Simulation summary

Q: What does r2SCAN+rVV10 give for the noncentrosymmetric orthorhombic Pca2₁ polymorph of Hf₀.₅Zr₀.₅O₂ ((011) film at -1% biaxial strain, one quasi-random Hf16Zr16O64 cell, uniform polarization reversal with oxygen crossing the cation planes, through Pbcm)?
A: The volume per cation site (at the transition state) is 32.42 Å³ and the theoretical band gap (at the transition state) is 4.7 eV.

Q: What does r2SCAN+rVV10 give for Mg and Si co-doped wurtzite AlN (8.33% and 8.33% of cation sites, respectively) ((0001) film at +2% biaxial strain, one quasi-random Al40Mg4Si4N48 cell, lowest unconstrained path found for polarization reversal in 48 formula units)?
A: The volume per cation site (at the transition state) is 21.67 Å³, the c/a ratio (at the transition state) is 1.569 and the theoretical band gap (at the transition state) is 3.5 eV.

Q: What does r2SCAN+rVV10 give for polar o-HfO₂ with 6.25% of the cations replaced by Nd and 1.56% of the O sites left vacant as compensation ((111) film at 0% biaxial strain, one quasi-random Hf30Nd2O63 cell, uniform polarization reversal through the tetragonal structure) (remark: the tetragonal structure is distorted; 4f levels left out)?
A: The volume per cation site (at the transition state) is 33.78 Å³ and the theoretical band gap (at the transition state) is 4.7 eV.

Task: estimate the r2SCAN+rVV10 result for polar orthorhombic (Pca21) ZrO2 with S on 3.12% of the anion sites (stress-free, Zr32O62S2 cell, uniform polarization reversal with oxygen crossing the cation planes, through Pbcm).
Answer: volume per cation site (at the transition state) 33.84 Å³ and theoretical band gap (at the transition state) 2.9 eV

Task: estimate the r2SCAN+rVV10 result for polar orthorhombic (Pca21) Hf0.5Zr0.5O2 with Ca on 6.25% of the cation sites and compensating vacancies on 3.12% of the O sites ((001) film at +2% biaxial strain, one quasi-random Hf15Zr15Ca2O62 cell, lowest unconstrained path found for polarization reversal in 32 formula units).
Answer: volume per cation site (at the transition state) 34.90 Å³ and theoretical band gap (at the transition state) 4.0 eV

Q: What does r2SCAN+rVV10 give for polar orthorhombic (Pca21) Hf0.5Zr0.5O2 with Al on 6.25% of the cation sites and compensating vacancies on 1.56% of the O sites (clamped to the polar phase's (001) plane at +1% biaxial strain, in its own lowest orientation, one quasi-random Hf15Zr15Al2O63 cell)?
A: The volume per cation site is 33.51 Å³ and the mean in-plane stress (positive if tensile) is 2.3 GPa.

Q: What does r2SCAN+rVV10 give for polar o-Hf₀.₅Zr₀.₅O₂ with 3.12% of the cations replaced by Ba and 1.56% of the O sites left vacant as compensation ((111) film at +2% biaxial strain, one quasi-random Zr16Hf15BaO63 cell, uniform polarization reversal with oxygen crossing the cation planes, through Pbcm)?
A: The volume per cation site (at the transition state) is 34.02 Å³ and the theoretical band gap (at the transition state) is 4.1 eV.

Q: What does r2SCAN+rVV10 give for (In, La)-codoped AlN in the rocksalt structure (8.33% and 8.33% of cation sites, respectively) (stress-free, one quasi-random Al40In4La4N48 cell)?
A: The volume per cation site is 19.52 Å³.